r2SCAN+rVV10 predicts that Mn substituting for Zr in ZrSi2 (C2/c) (1 in 10) has an electronic density of states near the Fermi level (within about 0.4 eV) of 0.226 states/eV per atom, a spin polarization ratio near the Fermi energy of 6.13 %, a net magnetic moment of the simulation cell (spin only) of 3.99 μ_B and a largest atomic spin magnetic moment of 3.664 μ_B.
r²SCAN predicts that AgCuOTe (No. 129) has a mean atomic volume of 19.3 Å3/atom.
MACE-MPA-0+D3(BJ) (machine-learned potential) gives NbO14TaY6 (No. 5) a transverse acoustic velocity vT in polycrystalline form of 3.696 km s⁻¹ and an elastic-constant Debye temperature TD of 514.6 K.
BEEF-vdW predicts that Zr_Hf in HfSiW (No. 62) (1/8 substitution) has an electronic density of states near the Fermi level (within about 0.4 eV) of 0.403 states/eV per atom.
r2SCAN+rVV10+SOC gives Hf2ZrIrN (Cmcm) (remark: doubtful: it includes the strain energy of another functional's geometry) a ΔHf of -1.33 eV/atom.
PBEsol gives AlRh3Zn2 (No. 65) (remark: without LO-TO splitting) a highest-frequency Γ mode without LO–TO splitting of 330 1/cm.
r²SCAN predicts that B2GeNb4Sn (No. 187) has a ΔHf of -0.53 eV/atom.
PBEsol gives a neutral C-on-N antisite (site 1 of 3) in ZrNb3CN3 (P3m1) (32-atom cell, from the pure elements) a formation energy of 1.48 eV.